DFT results

monoclinic PdPtSi2 (P2_1/m) / DFT (PBEsol) / average DOS within approximately ±0.4 eV of the Fermi level 0.262 states/eV per atom
hexagonal Mo3TaSe8 (P-6m2) / GFN1-xTB (tight binding) / average DOS within approximately ±0.4 eV of the Fermi level 0.287 states/eV per atom
orthorhombic IrTiO4 (Cmmm), neutral O monovacancy (next to 1 Ir and 2 Ti), 24 atoms/cell / DFT (r2SCAN) / average DOS within approximately ±0.4 eV of the Fermi level 0.409 states/eV per atom
TiWMo2Al12 (P-1) / DFT (PBE) / average DOS within approximately ±0.4 eV of the Fermi level 0.324 states/eV per atom
triclinic MoVLi2O4 (P-1) / LDA+U / average DOS within approximately ±0.4 eV of the Fermi level 0.397 states/eV per atom
rhombohedral TaSiC2 (R3m) / DFT (PBEsol) / average DOS within approximately ±0.4 eV of the Fermi level 0.342 states/eV per atom
LiPt2Sn (P63/mmc), In substituting for Li, 1 in 8 / DFT (PBE) / average DOS within approximately ±0.4 eV of the Fermi level 0.441 states/eV per atom
Cu2Sb-type MnAlGe (P4/nmm), Co substituting for Mn, 25% Co / DFT (PBEsol) / average DOS within approximately ±0.4 eV of the Fermi level 0.513 states/eV per atom / spin polarisation in the vicinity of the Fermi level -29.79 % / net spin magnetic moment per cell 4.292 Bohr magnetons / maximum atom-resolved spin moment 1.702 Bohr magnetons
cubic CoV3 (Pm-3n), Ga-for-Co substitution, doped with 12.5% gallium / DFT (PBEsol) / average DOS within approximately ±0.4 eV of the Fermi level 1.046 states/eV per atom
hexagonal CrTiB4 (P6/mmm), Mg-for-Ti substitution, site fraction 1/4 / DFT (r2SCAN) / average DOS within approximately ±0.4 eV of the Fermi level 0.348 states/eV per atom / spin polarisation in the vicinity of the Fermi level 45.36 % / net spin magnetic moment per cell 7.636 Bohr magnetons / maximum atom-resolved spin moment 2.214 Bohr magnetons
orthorhombic ZrHf2CN2 (Imm2) / AM05 / average DOS within approximately ±0.4 eV of the Fermi level 0.250 states/eV per atom
tetragonal Al4CuRh (I422) / optB88-vdW / average DOS within approximately ±0.4 eV of the Fermi level 0.423 states/eV per atom
tetragonal Cu2Sb (P4/nmm), neutral Cu-on-Sb antisite defect, 24 atoms/cell / DFT (r2SCAN) / average DOS within approximately ±0.4 eV of the Fermi level 0.313 states/eV per atom
tetragonal Mn2PdNi (I4/mmm) / WC (remark: not the ground state) / average DOS within approximately ±0.4 eV of the Fermi level 0.580 states/eV per atom / spin polarisation in the vicinity of the Fermi level -29.25 % / maximum atom-resolved spin moment 3.641 Bohr magnetons
MnFePtNi (Pmm2), Co substituting for Pt, 1 in 8 / DFT (PBE) (remark: doubtful) / average DOS within approximately ±0.4 eV of the Fermi level 0.985 states/eV per atom / spin polarisation in the vicinity of the Fermi level -1.04 % / net spin magnetic moment per cell 1.13 Bohr magnetons / maximum atom-resolved spin moment 3.443 Bohr magnetons
hexagonal ordered Hf0.75Zr0.25NbN2 (P-6m2) / DFT (r2SCAN) / average DOS within approximately ±0.4 eV of the Fermi level 0.356 states/eV per atom
4H-Ag (P63/mmc), Pt substituting for Ag (site 2 of 2), 1 in 36 / DFT (PBEsol) / average DOS within approximately ±0.4 eV of the Fermi level 0.299 states/eV per atom
trigonal VNbTa4C2N4 (P3m1) / SCAN / average DOS within approximately ±0.4 eV of the Fermi level 0.407 states/eV per atom
orthorhombic Ti2HfY (Pmm2) / AM05 / average DOS within approximately ±0.4 eV of the Fermi level 1.272 states/eV per atom
hcp Re, substitutional W dopant, site fraction 1/36 / DFT (r2SCAN) / average DOS within approximately ±0.4 eV of the Fermi level 0.797 states/eV per atom
anti-CdI2-type Ti2O, W-for-Ti substitution, doped with 25% tungsten / DFT (PBE) / average DOS within approximately ±0.4 eV of the Fermi level 0.591 states/eV per atom
rhombohedral ordered Hf0.5Zr0.5W0.5Mo1.5 (R3m) / DFT (PBEsol) / average DOS within approximately ±0.4 eV of the Fermi level 0.556 states/eV per atom
orthorhombic WHf3Si8 (Amm2) / DFT (r2SCAN) / average DOS within approximately ±0.4 eV of the Fermi level 0.371 states/eV per atom
monoclinic ordered Zr0.5Ti0.5GeSi (C2) / DFT (r2SCAN) / average DOS within approximately ±0.4 eV of the Fermi level 0.313 states/eV per atom